Bi5GaIn4 (R3m, No. 160) | r²SCAN+SOC (remark: doubtful) | density of states N(E) averaged over approximately E_F ± 0.2 eV: 0.122 states/eV per atom
SSe3V2 (P3m1, No. 156), +2% biaxial strain parallel to (0001) | r²SCAN+rVV10 | density of states N(E) averaged over approximately E_F ± 0.2 eV: 0.163 states/eV per atom | degree of spin polarisation around E_F: -3.29 % | maximum site-projected spin moment: 1.100 μ_B
Al2Cu (P4/mmm, No. 123) | r²SCAN+rVV10 | density of states N(E) averaged over approximately E_F ± 0.2 eV: 0.262 states/eV per atom
HfO4V (I-4m2, No. 119), F222 before optimization | LDA | density of states N(E) averaged over approximately E_F ± 0.2 eV: 0.536 states/eV per atom | degree of spin polarisation around E_F: 88.69 % | maximum site-projected spin moment: 0.872 μ_B | relative energy vs. the I-4m2 polymorph: 0.03 meV per atom
FeO6Zn2, 2D sheet | PBE | density of states N(E) averaged over approximately E_F ± 0.2 eV: 0.535 states/eV per atom | maximum site-projected spin moment: 2.293 μ_B
CoFe4Ni (Pm, No. 6) | vdW-DF-C09 | density of states N(E) averaged over approximately E_F ± 0.2 eV: 0.928 states/eV per atom | degree of spin polarisation around E_F: -36.87 % | maximum site-projected spin moment: 2.515 μ_B
RhRu (R-3m, No. 166) | PBEsol | density of states N(E) averaged over approximately E_F ± 0.2 eV: 0.987 states/eV per atom | ⟨v_F⟩: 6.273 10⁵ m/s | isotropically averaged Drude plasma energy: 9.326 eV | in-plane Drude plasma frequency: 9.574 eV | Drude plasma frequency for light polarized along c: 8.811 eV | direction-averaged ρλ: 4.119 10⁻¹⁶ Ω m²
NiPtV (Imm2, No. 44), uniaxial [100] strain of -2% | SCAN | density of states N(E) averaged over approximately E_F ± 0.2 eV: 0.687 states/eV per atom | ⟨v_F⟩: 4.150 10⁵ m/s
MoNSiW (Pmm2, No. 25), uniaxial [010] strain of +3%, laterally clamped | PBEsol | density of states N(E) averaged over approximately E_F ± 0.2 eV: 0.402 states/eV per atom | ⟨v_F⟩: 3.824 10⁵ m/s | energy difference ΔE with respect to the unstrained lattice: 12.00 meV per atom | longitudinal stress in uniaxial tension (+) or compression (−): 10.37 GPa
fluorite-type cobalt disilicide | PBE | density of states N(E) averaged over approximately E_F ± 0.2 eV: 0.350 states/eV per atom | ⟨v_F⟩: 7.390 10⁵ m/s
Co6TaTi (P4/mmm, No. 123), uniaxial [100] strain of -1% | PBEsol | density of states N(E) averaged over approximately E_F ± 0.2 eV: 1.127 states/eV per atom | energy difference ΔE with respect to the unstrained lattice: 0.905 meV per atom | longitudinal stress in uniaxial tension (+) or compression (−): -2.430 GPa
Ag3H4LiNi2 (C2, No. 5), at the lattice parameters of Pt2LiAg3H4 | PBE | density of states N(E) averaged over approximately E_F ± 0.2 eV: 0.221 states/eV per atom
AlV (P-6m2, No. 187), ε_biax = +1.5% in the (0001) plane, all other strains zero | PBEsol | density of states N(E) averaged over approximately E_F ± 0.2 eV: 0.707 states/eV per atom | energy difference ΔE with respect to the unstrained lattice: 7.070 meV per atom | half-trace of the in-plane stress tensor (compression negative): 5.246 GPa
CaCoO2 (P4/mmm, No. 123) | PW91 | density of states N(E) averaged over approximately E_F ± 0.2 eV: 0.807 states/eV per atom | ⟨v_F⟩: 2.535 10⁵ m/s
CGe2Sn3 (P3m1, No. 156) | revPBE | density of states N(E) averaged over approximately E_F ± 0.2 eV: 0.315 states/eV per atom
IrO4Sn (Cmmm, No. 65) | PBE | density of states N(E) averaged over approximately E_F ± 0.2 eV: 0.452 states/eV per atom | degree of spin polarisation around E_F: -7.02 % | maximum site-projected spin moment: 0.320 μ_B
AuLi3 (Fm-3m, No. 225) | PBE | density of states N(E) averaged over approximately E_F ± 0.2 eV: 0.337 states/eV per atom | ⟨v_F⟩: 7.122 10⁵ m/s
GeIn2Te4, 2D sheet, biaxially strained in plane by -1.5% | r2SCAN | density of states N(E) averaged over approximately E_F ± 0.2 eV: 0.179 states/eV per atom | energy difference ΔE with respect to the unstrained lattice: 4.026 meV per atom | mean normal membrane stress (tension positive): -1.966 N/m
NbS3TeW (P3m1, No. 156) | rev-vdW-DF2 | density of states N(E) averaged over approximately E_F ± 0.2 eV: 0.726 states/eV per atom
Co3Ru3TaW (P4mm, No. 99), +1.5% biaxial strain parallel to (001) | PBEsol+SOC | density of states N(E) averaged over approximately E_F ± 0.2 eV: 0.936 states/eV per atom
AgCuInPd (P3m1, No. 156) | optB86b-vdW | density of states N(E) averaged over approximately E_F ± 0.2 eV: 0.334 states/eV per atom | ⟨v_F⟩: 8.473 10⁵ m/s
Ag (silver) | PBEsol | density of states N(E) averaged over approximately E_F ± 0.2 eV: 0.263 states/eV per atom | ⟨v_F⟩: 14.21 10⁵ m/s | isotropically averaged Drude plasma energy: 9.208 eV | direction-averaged ρλ: 8.358 10⁻¹⁶ Ω m²; vs expt.: plasma energy 9.2 eV (Drude fit with constant interband permittivity)
FeRu2Si (Fm-3m, No. 225), at the lattice parameters of Ru2GeSi | RPBE (remark: doubtful) | density of states N(E) averaged over approximately E_F ± 0.2 eV: 0.597 states/eV per atom
As2NiSn (R3m, No. 160), uniaxial [11-20] strain of +2% | PBE | density of states N(E) averaged over approximately E_F ± 0.2 eV: 0.640 states/eV per atom | ⟨v_F⟩: 5.081 10⁵ m/s | energy difference ΔE with respect to the unstrained lattice: 1.466 meV per atom | longitudinal stress in uniaxial tension (+) or compression (−): 0.928 GPa